DFT results

## In-Ga-Zn oxide (amorphous, 10:1:1 metal atomic ratio), Zn atom (bonded to 4 O; to 5 O without the defect; 3.49 Å from the defect) at interstitial H (charge -1; as a hydroxyl; nearest metals In at 2.6 Å, In at 2.6 Å, In at 2.7 Å, In at 2.8 Å and In at 3.1 Å)
DFT (r2SCAN) results
remark: not checked against measurements; a learned potential made the glass; it may ionize in a larger cell; metals trap two of the electrons, and in HSE06 such forms are almost never as stable as charge +1; without the cell's charged background, about 0.2 eV higher per unit of positive charge; with the core hole its sign may differ
initial-state zinc 1s core-electron binding energy minus its mean value in the film without defects: -0.17 eV
Zn 1s BE shift (initial state only, same atom, defective minus pristine): 0.19 eV

## amorphous Ga-Zn oxide (Ga:Zn = 1:5), Zn atom (bonded to 4 O; 3.16 Å from the defect) at an O vacancy (charge 0; the missing O was bonded to 5 Zn; nearest metals Zn at 1.9 Å, Zn at 2.0 Å, Zn at 2.1 Å, Zn at 2.4 Å and Zn at 2.6 Å)
DFT (r2SCAN) results
remark: not checked against measurements; a learned potential made the glass; with the core hole its sign may differ
initial-state zinc 1s core-electron binding energy minus its mean value in the film without defects: -0.36 eV
Zn 1s BE shift (initial state only, same atom, defective minus pristine): 0.10 eV

## amorphous In-Zn-O with In:Zn = 1:2, Zn atom (bonded to 4 O; 2.75 Å from the defect) at interstitial H (charge -1; as a hydroxyl; nearest metals Zn at 2.4 Å, Zn at 2.4 Å, In at 2.6 Å, In at 2.7 Å and Zn at 2.7 Å)
DFT (r2SCAN) results
remark: not checked against measurements; a learned potential made the glass; it may ionize in a larger cell; metals trap two of the electrons, and in HSE06 such forms are almost never as stable as charge +1; includes a lasting rearrangement of the glass; without the cell's charged background, about 0.2 eV higher per unit of positive charge; with the core hole its sign may differ
initial-state zinc 1s core-electron binding energy minus its mean value in the film without defects: -0.04 eV
Zn 1s BE shift (initial state only, same atom, defective minus pristine): 0.23 eV

## amorphous Ga-Zn-O with Ga:Zn = 1:1, Zn atom (bonded to 4 O; 2.50 Å from the defect) at interstitial H (charge -1; as a hydroxyl; nearest metals Zn at 2.4 Å, Zn at 2.5 Å, Ga at 2.6 Å, Ga at 2.8 Å and Zn at 3.0 Å)
DFT (r2SCAN) results
remark: not checked against measurements; a learned potential made the glass; metals trap two of the electrons; includes a lasting rearrangement of the glass; without the cell's charged background, about 0.2 eV higher per unit of positive charge; with the core hole its sign may differ
initial-state zinc 1s core-electron binding energy minus its mean value in the film without defects: -0.03 eV
Zn 1s BE shift (initial state only, same atom, defective minus pristine): -0.21 eV

## amorphous Ga-Zn oxide (Ga:Zn = 1:2), Zn atom (bonded to 4 O; 3.46 Å from the defect) at an O vacancy (charge +2; the missing O was bonded to 1 Ga and 2 Zn; nearest metals Zn at 1.8 Å, Ga at 1.9 Å, Zn at 2.2 Å, Ga at 3.1 Å and Zn at 3.4 Å)
DFT (r2SCAN) results
remark: not checked against measurements; a learned potential made the glass; includes a lasting rearrangement of the glass; without the cell's charged background, about 0.2 eV higher per unit of positive charge; with the core hole its sign may differ
initial-state zinc 1s core-electron binding energy minus its mean value in the film without defects: -0.17 eV
Zn 1s BE shift (initial state only, same atom, defective minus pristine): -0.15 eV

## In-Ga-Zn oxide (amorphous, 3:2:1 metal atomic ratio), Zn atom (bonded to 4 O; to 5 O without the defect; 3.80 Å from the defect) at an O vacancy holding one H (charge -1; as H on metal; the missing O was bonded to 1 In, 2 Ga and 1 Zn; nearest metals Ga at 1.8 Å, Ga at 2.2 Å, In at 2.5 Å, Ga at 3.0 Å and Zn at 3.2 Å)
DFT (r2SCAN) results
remark: not checked against measurements; a learned potential made the glass; it may ionize in a larger cell; metals trap two of the electrons, and in HSE06 such forms are almost never as stable as charge +1; includes a lasting rearrangement of the glass; without the cell's charged background, about 0.2 eV higher per unit of positive charge; with the core hole its sign may differ
initial-state zinc 1s core-electron binding energy minus its mean value in the film without defects: 0.53 eV
Zn 1s BE shift (initial state only, same atom, defective minus pristine): 0.40 eV

## amorphous In-Zn oxide (In:Zn = 1:5), Zn atom (bonded to 4 O; 3.85 Å from the defect) at an O vacancy (charge +2; the missing O was bonded to 4 Zn; nearest metals Zn at 1.7 Å, Zn at 2.4 Å, Zn at 2.7 Å, Zn at 2.9 Å and In at 3.1 Å)
DFT (r2SCAN) results
remark: not checked against measurements; a learned potential made the glass; includes a lasting rearrangement of the glass; without the cell's charged background, about 0.2 eV higher per unit of positive charge; with the core hole its sign may differ
initial-state zinc 1s core-electron binding energy minus its mean value in the film without defects: -0.09 eV
Zn 1s BE shift (initial state only, same atom, defective minus pristine): 0.20 eV

## amorphous InGaZnO₄ quenched at 3 K/ps, Zn atom (bonded to 4 O; 2.36 Å from the defect) at an O vacancy with one H 4.4 Å away (charge +1; as H on metal; the missing O was bonded to 2 Ga and 1 Zn; the metals nearest to the vacant site are Ga at 1.8 Å, Ga at 2.0 Å, Zn at 2.7 Å, Zn at 2.9 Å and Zn at 3.2 Å)
DFT (r2SCAN) results
remark: not checked against measurements; a learned potential made the glass; without the cell's charged background, about 0.2 eV higher per unit of positive charge; with the core hole its sign may differ
initial-state zinc 1s core-electron binding energy minus its mean value in the film without defects: 0.04 eV
Zn 1s BE shift (initial state only, same atom, defective minus pristine): -0.27 eV

## In-Ga-Zn oxide (amorphous, 1:3:6 metal atomic ratio), Zn atom (neighbours O at 1.93, 1.99 and 2.00 Å; H at 1.65 Å; nearest metal Zn at 2.84 Å; 1.65 Å from the defect) at an O vacancy holding one H (charge -1; as H on metal; the missing O was bonded to 1 In, 1 Ga and 2 Zn; nearest metals Zn at 1.9 Å, Zn at 2.0 Å, Ga at 2.0 Å, In at 2.2 Å and Zn at 2.8 Å)
DFT (r2SCAN) results
remark: not checked against measurements; a learned potential made the glass; it may ionize in a larger cell; metals trap two of the electrons, and in HSE06 such forms are almost never as stable as charge +1; without the cell's charged background, about 0.2 eV higher per unit of positive charge; with the core hole its sign may differ
initial-state zinc 1s core-electron binding energy minus its mean value in the film without defects: 0.61 eV
Zn 1s BE shift (initial state only, same atom, defective minus pristine): 0.66 eV

## amorphous In-Ga-Zn oxide (In:Ga:Zn = 2:1:3), Zn atom (bonded to 4 O; to 5 O without the defect; 2.34 Å from the defect) at an O vacancy holding one H (charge +1; as H on metal; the missing O was bonded to 3 In and 1 Zn; nearest metals In at 2.0 Å, Zn at 2.3 Å, In at 2.4 Å, In at 2.5 Å and Zn at 2.8 Å)
DFT (r2SCAN) results
remark: not checked against measurements; a learned potential made the glass; without the cell's charged background, about 0.2 eV higher per unit of positive charge; with the core hole its sign may differ
initial-state zinc 1s core-electron binding energy minus its mean value in the film without defects: 0.25 eV
Zn 1s BE shift (initial state only, same atom, defective minus pristine): 0.46 eV